Simulation summary

crystal	case	functional	remark	force pulling the Si(OH) back (at 55.2 fs) [eV/Å]	force pulling the Si(OH) back (at 66.03 fs) [eV/Å]	force pulling the Si(OH) back (at 80.16 fs) [eV/Å]
rearranged form of amorphous SiO2 with OH	recoil ejection of Si(OH) from the surface, kick along the outward normal to the group Si(OH) as a whole, which has 3 Si-O bonds to the surface and whose Si lies 1.69 Å below the highest atom, 1.45 nm² cell at 0 K, one trajectory after a recoil of 25.65 eV	r2SCAN molecular dynamics	a learned potential made the glass	1.42	0.99	0.38